Calculated properties

HSE06 hybrid DFT gives Ta on B's site in free-standing monolayer h-BN (remark: depends on the cell's size; not checked against measurements) a formation energy in the neutral charge state (chemical potentials from bcc Ta and α-B) of 6.43 eV.

HSE06 (relaxed in HSE06) gives N-doped amorphous In-Zn-O (one N_O, In:Zn = 2:1) (O site, originally CN = 3 with r(O–In) = 2.04, 2.05, 2.11 Å) (remark: a learned potential made the glass; not checked against measurements, and a related check on crystals missed; one site in one model; includes a lasting rearrangement of the glass) an effective electron–electron correlation energy U of 0.21 eV.

PBE0-D3(BJ)/SMD//B3LYP-D4 predicts that the aqueous cleavage of the B-O bond of B(OH)2-OSi(OH)3 (a cluster model of borosilicate glass) by water (helped by ethylenediamine) (with 3 extra explicit water molecules and 1 M etchant, via an associative route) (remark: this method missed its lab check; in ωB97M-V/SMD it lies below a neighboring minimum, so is no barrier from that side) has a free energy at 25 °C of the second activated complex (2 hydrogen transfers) relative to the sum of the individual reactant free energies of 14.4 kJ mol⁻¹.

PBE0-D3(BJ)//ωB97X-D3(BJ) predicts that the gas-phase ion-pair formation e⁻ + CHFBrI → CHBrI⁺ + F⁻ + e⁻ (remark: not checked against measurements) has a 0 K thermochemical limit for the reaction of 9.14 eV.

HSE06 hybrid DFT predicts that O on N's site in a stack of monoclinic HfO2(010) between TiN(001) electrodes with 3.7 more O per nm² (4.2 Å inside the electrode from interface 1, at a site bonded to 6 Ti, 9.4×10¹³ per cm²) (remark: one site in one model; not checked against measurements) has an E_form (EF = electrode Fermi level, μ referenced to molecular O2 and N2) of -1.35 eV.

a collision-limit estimate on ωB97M-V//PBE0-D3(BJ) gives the gas-phase reaction YCp2(OSiMe3) → YCp2 + OSiMe3 (remark: not checked against measurements) a maximum possible log10 k∞ at 200 °C, k∞ in s⁻¹ of -42.8, a maximum possible log10 k∞ at 300 °C, k∞ in s⁻¹ of -31.9 and a maximum possible log10 k∞ at 400 °C, k∞ in s⁻¹ of -24.2.

PBE0-D3(BJ)//ωB97X-D3(BJ) gives the gas-phase ion-pair formation e⁻ + AsMe2(iPr) → AsMe(iPr)⁺ + CH3⁻ + e⁻ (remark: not checked against measurements) a 0 K thermochemical limit for the reaction of 10.11 eV.

r2SCAN ΔSCF on r2SCAN+rVV10 geometries predicts that a C atom (in CH3; bonded to 3 H, and to O of the surface) of reacted CH2 (turned into CH3 (with H from the slab, on O)) on amorphous Al2O3 surface with OH at an areal density of 7.2 nm⁻² (adsorbed at a surface density of 0.90 × 10¹⁴ per cm²) (remark: not checked against measurements; one small patch, and a learned potential made the glass; the surface is metastable, as it has a lower form; other products may be lower) has a C 1s core-level shift with respect to C bound to 4 H atoms in gaseous CH4 of 0.87 eV, an initial-state term of ΔEB(C 1s) relative to C attached to 4 H in CH4 gas of 2.10 eV and a core-hole screening part of the C 1s CLS relative to C coordinated to 4 H in an isolated CH4 molecule of -1.23 eV.

PBEsol ΔSCF on r2SCAN+rVV10 geometries gives an O atom (in Cl2HMoO; bonded to Mo) of reacted MoO2Cl2 (split into Cl2HMoO (with H from the slab, on Ge) and O (on Si)) on (100)-oriented Si0.5Ge0.5 in the 2×1 dimer reconstruction with one chemisorbed H at every dimer atom (adsorbed at a surface density of 0.82 × 10¹⁴ per cm²) (remark: its lab check passed, but had no case like this; one random arrangement of the alloy; other products may be lower; less sure, as electrons probably drifted into a level that the hole pulls down) an O 1s core-electron binding energy (CEBE) from the adsorbate-free substrate's vacuum level on a scale anchored to one measured line of 536.12 eV.

r2SCAN meta-GGA gives a Ga atom (neighbours O at 1.89, 1.89, 1.93, 2.00 and 2.11 Å; nearest metal Ga at 2.99 Å; 2.66 Å from the defect) at interstitial H (charge 0; as H on metal; nearest metals Zn at 1.8 Å, Ga at 2.6 Å, Ga at 2.7 Å, Ga at 2.9 Å and Zn at 3.1 Å) in a-In–Ga–Zn–O with cation ratio In:Ga:Zn = 2:3:1 (remark: a learned potential made the glass; this form is never the stable one in HSE06) a s-projected atomic spin population (PAW sphere) of -0.002 electrons, a p-projected spin density integrated over the atomic PAW sphere of -0.002 electrons and a d-orbital spin population in the atom's PAW sphere of 0.000 electrons.

B3LYP-D4/C-PCM gives hydrolysis of the Ga–N bond in the GaN cluster model Ga(OH)2(H2O)-NH2 by H2O in aqueous solution (hydrolytic cleavage in neat water with 3 additional explicit waters) (remark: this method missed its lab check; the metal has fewer neighbors than in many solids, so may react far more easily than its film; the metal may hold too few waters; ωB97M-V's barriers on metals are below measured ones) a Gibbs free energy rise ΔG (25 °C, between the two barrier-defining points of ωB97M-V) of 44.8 kJ mol⁻¹.

LAK on r2SCAN geometries predicts that an O atom (bonded to 2 In and 1 Ga; 3.41 Å from the defect) at an O vacancy (charge +2; the missing O was bonded to 1 In and 2 Ga; nearest metals Ga at 2.3 Å, Ga at 2.3 Å, Ga at 2.6 Å, Ga at 2.8 Å and In at 3.1 Å) in amorphous In-Ga-O with In:Ga = 1:1 (remark: such values missed their lab check; a learned potential made the glass) has a NQCC C_Q for ¹⁷O of 5.52 MHz.

r2SCAN meta-GGA gives Ge (Fd-3m) with P on 1.56% of the Ge sites (6.8×10²⁰ cm⁻³) (periodic array of neutral dopants, at the undoped r2SCAN lattice, conduction band edge taken at L) (remark: not checked against measurements) a Δ(EF − E_CBM) on switching on spin-orbit coupling for the pristine host in the rigid-band approximation (RBA) at the same n-type carrier density of 0.000 eV.

DFT-LDA gives Ce:HfO2 in the antipolar Pbca phase, 6.25 cation% Ce (epitaxially strained to the (111) plane of the polar phase at -1% biaxial strain, in its own lowest-energy orientation, single Hf30Ce2O64 SQS) (remark: not checked against measurements) a shortest cell edge in the pseudocubic setting of 4.972 Å, an intermediate edge length of the pseudocubic cell of 5.008 Å and a length of the longest pseudocubic cell edge of 5.173 Å.

r2SCAN-D4//ωB97X-D3(BJ) predicts that the gas-phase ion-pair formation e⁻ + SnFI3 → SnFI2⁺ + I⁻ + e⁻ (remark: not checked against measurements) has a 0 K thermochemical limit for the reaction of 7.50 eV.

rev-vdW-DF2 gives CH3N(C)CH2CH2N(C)CH3* → CH3N(C)CH2CH2N(C)CH2* + H* on Al/Co-terminated CoAl(110) (remark: not checked against measurements) a reaction energy E_rxn, non-interacting separate adsorbates of 0.36 eV.

rev-vdW-DF2//r2SCAN+rVV10 gives the reaction N-H* + Ru(PhEt)(Et-chd) → N-Ru(Et-chd)(PhEt·H)* (Ru(PhEt)(Et-chd) = (1-ethyl-1,4-cyclohexadiene)(ethylbenzene)ruthenium) on AlN(0001) with every outermost Al atom capped, 75% by NH2 and 25% by NH3 (1.00 nm² of surface per supercell) (remark: not checked against measurements; includes a surface proton's move; the polar slab has an unscreened field) a final-state energy with products adsorbed, relative to reactants at infinite separation of 1.13 eV.

harmonic transition-state theory on r2SCAN+rVV10//rev-vdW-DF2 predicts that Ta(NH3)Cl2(ads) → TaCl2(ads) + NH3(ads) on ε-TaN(10-11) (N termination) (remark: the same calculation in rev-vdW-DF2 missed its lab check on barriers; the barrier may be too low, as DFT didn't follow the whole path) has a log₁₀ of the forward rate constant kf (s⁻¹) at 200 °C of 8.1, a log₁₀ of the forward rate constant kf (s⁻¹) at 300 °C of 8.8, a log₁₀ of the forward rate constant kf (s⁻¹) at 400 °C of 9.4 and a log10(k_rev/s⁻¹) at 300 °C, per site at unit coverages of 4.0.

r2SCAN meta-GGA gives an In atom (bonded to 5 O; 3.76 Å from the defect) at interstitial H (charge -1; as a hydroxyl; nearest metals In at 2.3 Å, Zn at 2.4 Å, In at 2.5 Å, Zn at 2.5 Å and In at 2.7 Å) in amorphous In-Ga-Zn oxide (In:Ga:Zn = 4:1:1) (remark: such values missed their lab check, which had only other elements; a learned potential made the glass; it may ionize in a larger cell; metals trap two of the electrons, and in HSE06 such forms are almost never as stable as charge +1) a ¹¹⁵In quadrupolar coupling constant C_Q of 152 MHz and an electric field gradient asymmetry parameter of 0.85.

scalar-relativistic r2SCAN gives a single gas-phase pair of neutral Br and Au atoms (for the lowest-energy unrestricted determinant found) an excess of α over β electrons at an interatomic distance of 0.4 Å of 2, an excess of α over β electrons at an interatomic distance of 0.45 Å of 0.00, an excess of α over β electrons at an interatomic distance of 0.5 Å of 0.00, an excess of α over β electrons at an interatomic distance of 0.8 Å of 0.00, an excess of α over β electrons at an interatomic distance of 0.9 Å of 0.00 and an excess of α over β electrons at an interatomic distance of 1 Å of 0.00.

RPBE//rev-vdW-DF2 gives CO adsorbed on Rh(111) precovered with 4.0 C per nm² (1.01 nm² cell) (remark: the same calculation in rev-vdW-DF2 missed its lab check on clean surfaces) a surface binding energy of the adsorbate, Eb (negative if bound) of -1.42 eV and a coverage-induced change in adsorption energy from the clean surface (positive if weaker) of 0.17 eV.

r2SCAN+rVV10 gives tris(dimethylamino)(methyl)silane adsorbed on bare Cu(111) (0.88 nm² cell) an E_ads of the molecule (negative = bound) of -1.00 eV.

r2SCAN meta-GGA gives a Ga atom (with a share of the trapped electrons; neighbours O at 1.86, 1.93 and 2.11 Å; H at 2.04 Å; nearest metal Ga at 2.44 Å; 1.5 Å from the defect) at an O vacancy holding one H (charge -1; as H on metal; the missing O was bonded to 3 Ga; nearest metals Ga at 1.5 Å, Ga at 1.7 Å, Ga at 2.2 Å, Ga at 2.9 Å and Ga at 3.4 Å) in non-crystalline Ga2O3 (remark: a learned potential made the glass; metals trap two of the electrons, and in HSE06 such forms are almost never as stable as charge +1; includes a lasting rearrangement of the glass) an additional s electron count in the atom's sphere compared with its defect-free value of 0.17.

r2SCAN on HSE06 geometries predicts that interstitial hydrogen (H_i) in A-lanthana (charge 0, spin 1/2, about D3d symmetry, nucleus: La with 7 O at 2.37 to 2.74 Å and 1 H at 2.74 Å, 2.74 Å from the atom with the most spin, mean of 6 alike) (remark: this charge is never the stable one) has a spin-up minus spin-down electron count in the atom's Voronoi cell of -0.004 electrons.

rev-vdW-DF2 gives N substituting for one W atom at a depth of 3.1 Å in W(100) (N moves off-site on relaxation) (remark: this method missed its lab check on pure metals) a substitutional impurity formation energy (μ_N set by gaseous NH3 minus 3/2 H2, μ_W by bulk solid W) of 2.72 eV and a segregation energy E_seg with respect to the same type of site at a depth of 4.6 Å (negative if this site is favoured) of -0.05 eV.

ωB97M-V/SMD//B3LYP-D4 predicts that SiF3–CH3 + HF2⁻(aq) (Si–C cleavage, low-k SiCOH cluster model) (no further explicit waters, etchant at 1 mol/L, associative path) (remark: this method missed its lab check; with so few waters the separated reactants lie too high, so the etchant seems too reactive) has a ΔE_elec of the reactant complex vs. separated reactants of -5.4 kJ mol⁻¹, an E_elec rel. to isolated reactants (INT, adduct) of -53.0 kJ mol⁻¹, an electronic energy of the second transition state relative to the separated reactants (Si-F forms, Si-C breaks and H transfer) of 63.0 kJ/mol and an Eel(product complex) − Eel(separated reactants) of -174.2 kJ mol⁻¹.

CCSD(T)//ωB97X-D3(BJ) gives the process e⁻ + In(O2CH)2 → In(O2CH) + O2CH⁻ (dissociative attachment, gas phase) (remark: not checked against measurements) a 0 K thermochemical limit for the reaction of -1.29 eV.

rev-vdW-DF2 predicts that the reaction SiHF2* → SiF2* + H* on Si-terminated NiSi2(111) (remark: this method missed its lab check) has an activation energy from the adsorbed reactant of 0.87 eV.

rev-vdW-DF2 gives the reaction Mo(cyclo[CCHCHCHCHCH])* → Mo* + cyclo[CCHCHCHCHCH]* on Mo/N-terminated β-Mo2N(001) a TS Mo···C distance (bond cleavage) of 2.80 Å, an imaginary frequency of the transition state (magnitude, rigid slab) of 64 cm^-1, a net atomic Bader charges summed over the adsorbate in the transition state of -0.79 e and a ZPVE correction to the forward barrier height of -0.07 eV.

optB88-vdW//rev-vdW-DF2 predicts that the surface reaction SiHCl2* → SiHCl* + Cl* on the Si-terminated PtSi(011) surface (axes b < a < c) (remark: not checked against measurements) has a reaction energy E_rxn, non-interacting separate adsorbates of -0.28 eV.

HSE06 ΔSCF on r2SCAN+rVV10 geometries predicts that an Al atom (bonded to 2 C and Cl, and to O of the surface) of intact adsorbed AlMe2Cl on α-quartz SiO2(0001) with 9.7 geminal silanols per nm² (coverage 0.70 per nm²) (remark: not checked against measurements) has an Al 2p3/2 core-level shift with respect to Al bound to 2 C and Cl in gaseous dimethylaluminum chloride of -1.58 eV.

HSE06 hybrid DFT predicts that a tellurium substitutional on oxygen (TeO) in m-hafnia (charge-state-specific ground-state geometry) (remark: not checked against measurements) has an E(1−/0) - E_VBM of 5.37 eV, a rate of change with pressure of ET − EV for the (0/-1) level of 13 meV/GPa and a pressure coefficient of EC − ε(0/-1) of -12 meV/GPa.